Calculated properties

With r2SCAN+U, we obtain for Mn₂VF₆ in P4₂/mnm a vibrational free energy at 50 K of 47 meV atom⁻¹, a vibrational free energy at 100 K of 45 meV atom⁻¹, a vibrational free energy at 200 K of 33 meV atom⁻¹, a vibrational free energy at 298 K of 12 meV atom⁻¹, a vibrational free energy at 600 K of -94 meV atom⁻¹ and a vibrational free energy at 1000 K of -292 meV atom⁻¹.

Calculations on CaGaF5 in C2/c with DFT-r2SCAN yield a vibrational free energy at 50 K of 52 meV atom⁻¹, a vibrational free energy at 100 K of 50 meV atom⁻¹, a vibrational free energy at 200 K of 37 meV atom⁻¹, a vibrational free energy at 298 K of 16 meV atom⁻¹, a vibrational free energy at 600 K of -87 meV atom⁻¹ and a vibrational free energy at 1000 K of -280 meV atom⁻¹.

With DFT-r2SCAN, we obtain for Cu2ZnSiTe2S2 in Fmm2 a vibrational free energy at 50 K of 33 meV atom⁻¹, a vibrational free energy at 100 K of 29 meV atom⁻¹, a vibrational free energy at 200 K of 9 meV atom⁻¹, a vibrational free energy at 298 K of -22 meV atom⁻¹, a vibrational free energy at 600 K of -157 meV atom⁻¹ and a vibrational free energy at 1000 K of -396 meV atom⁻¹.

Calculations on yttrium oxyfluoride (YOF) in Pbca with DFT-r2SCAN yield a vibrational free energy at 50 K of 56 meV atom⁻¹, a vibrational free energy at 100 K of 55 meV atom⁻¹, a vibrational free energy at 200 K of 45 meV atom⁻¹, a vibrational free energy at 298 K of 28 meV atom⁻¹, a vibrational free energy at 600 K of -65 meV atom⁻¹ and a vibrational free energy at 1000 K of -245 meV atom⁻¹.